Simulation summary

Task: estimate the HSE06 on r2SCAN+rVV10 geometries result for a freestanding (001)-oriented tetragonal ZrO2 (P42/nmc) thin film with a thickness of 4 cation layers (planes indexed using lattice constants 3.6, 3.6, 5.2 Å, after adsorption of 2 H2O on each face of the 26 Å² cell) (remark: not checked against measurements; it may have no barrier to the lower form; sensitive to the arrangement of H; only metastable; the k-mesh can miss a band edge).
Answer: ionisation energy (mean of both faces) 5.99 eV and electron affinity (mean of both faces) 0.64 eV

Q: What does r2SCAN+rVV10 give for an unsupported 6-cation-layer Hf0.5Zr0.5O2 (-111) slab cleaved from the monoclinic P21/c phase (Hf and Zr in alternate planes, with 2 H2O taken up on each face, doped with 2 N for O and 1 O vacancy per 44 Å² cell, dopants in the middle layers) (remark: not checked against measurements; sensitive to the arrangement of H; the k-mesh can miss a band edge)?
A: The ionisation energy (face with the higher vacuum level before doping) is 6.54 eV, the ionisation energy (face with the lower vacuum level before doping) is 6.25 eV, the electron affinity (face with the higher vacuum level before doping) is 3.06 eV, the electron affinity (face with the lower vacuum level before doping) is 2.77 eV and the theoretical band gap (counting any surface states) is 3.48 eV.